Simulation summary

When the etch step (*O)2SiF2 + PF5(g) → (*O)SiF3 + *OPF4 (PF5 breaking the Si-O back bond; once the site has reacted with 1 HF) on α-cristobalite SiO2(101) with 4.9 single silanols per nm² (1.63 nm² cell) is calculated with HSE06-D3(BJ)//r²SCAN+rVV10 with a ωB97M-V cluster correction (remark: not checked against measurements), the energy change on adsorption of the intact reactant (negative if bound) is -0.28 eV and the energy change on forming the product from the separated reactants is 0.37 eV.